Simulation summary

When NbC2O4 (space group Amm2) is calculated with r²SCAN+rVV10, the formation energy is -1.6 eV/atom.